Calculated properties

[r2SCAN] YScTa2O8 [P2], biaxially strained by +1.5% in the (010) plane: lattice constant a = 5.048 Å, lattice constant b = 5.606 Å, lattice constant c = 5.279 Å, density = 6.944 g/cm³, mean distance to the nearest neighbour = 1.978 Å, shortest distance from O to its first shell of neighbours = 1.895 Å
[r2SCAN] ZrNbNi2 [Pm], under uniaxial strain of -2.4% in the [010] direction: lattice constant a = 3.236 Å, lattice constant b = 3.877 Å, lattice constant c = 5.174 Å, density = 8.121 g/cm³, mean distance to the nearest neighbour = 2.544 Å, shortest distance from Nb to its first shell of neighbours = 2.584 Å
[PBE] willemite-II Si3N4 [I-43d], biaxially strained by -3% in the (111) plane: lattice constant a = 6.393 Å, density = 3.571 g/cm³, mean distance to the nearest neighbour = 1.722 Å, shortest distance from N to its first shell of neighbours = 1.718 Å, longest distance from N to its first shell of neighbours = 1.744 Å, strain normal to the (111) plane = 1.426 % [experimental value: unstrained Si3N4 (β, P63/m): density 3.1 g/cm³ (ceramic, hot-pressed)]
[PBE] FeCo6Pt7 [P4/mmm], biaxially strained by -0.5% in the (001) plane: lattice constant a = 2.686 Å, lattice constant c = 26.28 Å, density = 15.54 g/cm³, mean distance to the nearest neighbour = 2.667 Å, shortest distance from Fe to its first shell of neighbours = 2.686 Å, longest distance from Fe to its first shell of neighbours = 2.698 Å
[PBE] ordered PtGe0.5Si0.5 [Pmc21], biaxially strained by -1% in the (001) plane: lattice constant a = 3.659 Å, lattice constant b = 6.029 Å, lattice constant c = 5.807 Å, density = 12.72 g/cm³, mean distance to the nearest neighbour = 2.456 Å, shortest distance from Pt to its first shell of neighbours = 2.420 Å
[PBE] InGaAsSb [R3m]: lattice constant a = 4.388 Å, lattice constant c = 21.47 Å, density = 5.305 g/cm³, mean distance to the nearest neighbour = 2.590 Å
[PBE+D3(BJ)] LuNbSe4 [P-6m2], biaxially strained by -1% in the (0001) plane: lattice constant a = 3.492 Å, lattice constant c = 13.07 Å, density = 7.024 g/cm³, mean distance to the nearest neighbour = 2.689 Å, shortest distance from Nb to its first shell of neighbours = 2.613 Å, longest distance from Nb to its first shell of neighbours = 2.613 Å
[PBE] V3Ti3Al2C4 [P3m1]: lattice constant a = 3.008 Å, lattice constant c = 18.15 Å, density = 4.650 g/cm³, mean distance to the nearest neighbour = 2.184 Å, shortest distance from Al to its first shell of neighbours = 2.758 Å, longest distance from Al to its first shell of neighbours = 3.008 Å
[r2SCAN] TaNbO5 [Pmc21], -1.5% biaxial strain in the (010) plane: lattice constant a = 3.503 Å, lattice constant b = 12.23 Å, lattice constant c = 5.490 Å, density = 4.996 g/cm³, mean distance to the nearest neighbour = 1.854 Å, shortest distance from O to its first shell of neighbours = 1.795 Å
[PBEsol] Au2Ag3In5Sn2 [Cm], biaxially strained by +1% in the (001) plane: lattice constant a = 10.38 Å, lattice constant b = 4.569 Å, lattice constant c = 11.61 Å, density = 9.707 g/cm³, mean distance to the nearest neighbour = 2.859 Å, shortest distance from Sn to its first shell of neighbours = 2.891 Å
[PBE] CoPt3GeSi3 [Pm], biaxially strained by -1% in the (010) plane: lattice constant a = 5.453 Å, lattice constant b = 3.610 Å, lattice constant c = 5.945 Å, density = 11.37 g/cm³, mean distance to the nearest neighbour = 2.382 Å, shortest distance from Ge to its first shell of neighbours = 2.369 Å
[PBE] ordered Ge0.5Si2Sn0.5C2 [P3m1]: lattice constant a = 3.305 Å, lattice constant c = 14.20 Å, density = 4.348 g/cm³, mean distance to the nearest neighbour = 1.965 Å, shortest distance from Ge to its first shell of neighbours = 2.310 Å, longest distance from Ge to its first shell of neighbours = 2.420 Å